Within HSE06, the NiRu6Ta5 (001) surface (No. 71) (19.1-Å-thick slab) is found to have a theoretical band gap of 0.00 eV.
A substitutional N impurity at the O site (N(O)) (site 4 of 4) in O4ScTa (No. 4) (x_N = 12.5%) was studied in PBEsol, where its theoretical widest gap near the Fermi level equals 2.009 eV and its theoretical gap between filled and empty levels equals 0.364 eV.
Within PET-OMAD-S (machine-learned potential), BiBrCa4Te2 (No. 139) is found to have a shear modulus (Hill average) of 22.59 GPa, a Young's modulus (Hill average) of 56.33 GPa, an elastic constant C11 of 89.05 GPa, an elastic constant C12 of 14.02 GPa, an elastic constant C13 of 14.52 GPa and an elastic constant C33 of 71.19 GPa.
AgCuHfIn (No. 216) was studied in PBEsol, where its bulk modulus equals 130 GPa.
ordered TiSi0.5Ge1.5 (No. 5) was studied in PET-MAD-S 1.6 (machine-learned potential), where its formation energy equals -0.42 eV per atom.
Within PBEsol, a neutral V interstitial in VNbO4 (Pmma) (24-atom cell, from the pure elements) is found to have a formation energy of 3.67 eV.
The (100) surface of SrPd2Sb2 (P4/nmm) (13.9 Å film) was studied in LDA, where its density of states within about 0.2 eV of the Fermi level equals 0.482 states/eV per atom.
the Ge2IrLaMg (100) surface (No. 119) (8.3-Å-thick slab) was studied in PBEsol, where its surface energy equals 1.31 J/m².
Within rVV10, MoSe4Zr (No. 8) is found to have a volume of 23.3 Å³ per atom.
Re substituting for Nb (5-fold site) in gamma-Nb4N3 (I4/mmm) (1 in 20) was studied in SevenNet-0 (machine-learned potential), where its substitution energy equals 2.69 eV.
Within r2SCAN, Rh substituting for Si in SiC2N4 (Pn-3m) (1 in 8) is found to have a net spin moment of the cell of 1 μB and a largest spin moment on one atom of 0.676 μB.
The (11-20) surface of Pd2CuIn (P3m1) (5.8 Å film) was studied in r2SCAN, where its density of states within about 0.2 eV of the Fermi level equals 0.529 states/eV per atom.